PET-MAD-S 1.6 (machine-learned potential) run on InGa2NSb2 in I-4m2 (remark: without LO-TO splitting) finished: highest Γ-point phonon frequency = 391 cm^-1
PBE run on TaSbO5 in Amm2, #38 finished: ΔE relative to the Cmcm configuration = 33.15 meV per atom
PET-OMat-S (machine-learned potential) run on TaNbN2 in P-6, -0.8% biaxial strain in the (0001) plane finished: volume per atom = 11.5 Å^3/atom
rigid-ion Morse (force field) run on antiferrodistortive strontium titanate, +2% axial strain in the [001] direction (remark: doubtful) finished: strain energy = 2.401 meV per atom, σ_uniaxial (tensile > 0) = 3.131 GPa
LDA run on beta-AuCd, biaxial ε_∥ = -0.5%, (110) plane finished: D(E) averaged from about 0.2 eV below to about 0.2 eV above E_F = 0.231 states/eV per atom, mean Fermi velocity ⟨v_F⟩ = 15.60 10⁵ m/s, strain energy = 0.610 meV per atom, average of the two in-plane principal stresses (tension taken as positive) = -1.145 GPa
r2SCAN run on MoC in P63/mmc finished: D(E) averaged from about 0.4 eV below to about 0.4 eV above E_F = 0.356 states/eV per atom
PBEsol run on NaCsSe in P4/nmm, #129 finished: calculated VBM–CBM gap = 1.34 eV
PET-OMAD-S (machine-learned potential) run on Hg2SeTe in R3m, #160, at a pressure of 3 GPa finished: volume per atom = 29.9 Å^3/atom